Calculated properties

an isolated Y adatom on Rh(110) was studied in transition-state theory on PBEsol (remark: the same calculation in r2SCAN+rVV10 missed its lab check on barriers; the prefactor is assumed, and may be tenfold off), where its exchange rate per path with a surface atom at 25 °C equals 7.2 s⁻¹, its exchange rate per path with a surface atom at 100 °C equals 1300 s⁻¹, its exchange rate per path with a surface atom at 250 °C equals 470000 s⁻¹ and its exchange rate per path with a surface atom at 400 °C equals 1.2e+07 s⁻¹.

an isolated Sn adatom on Fe(100) was studied in transition-state theory on r²SCAN+rVV10 with RPBE's prefactor (remark: this method missed its lab check on barriers; the prefactor is assumed, and may be tenfold off), where its exchange rate per path with a surface atom at 25 °C equals 1.2e-06 s⁻¹, its exchange rate per path with a surface atom at 100 °C equals 0.0057 s⁻¹, its exchange rate per path with a surface atom at 250 °C equals 89 s⁻¹ and its exchange rate per path with a surface atom at 400 °C equals 19000 s⁻¹.